{"formula": "gaseous IrO2F2", "case": "name: difluorodioxoiridium", "xc": "B2GP-PLYP-D3(BJ)//ωB97X-D3(BJ)", "remark": "not checked against measurements; the double hybrid and the other functionals disagree", "VDE (anion) [eV]": 6.53}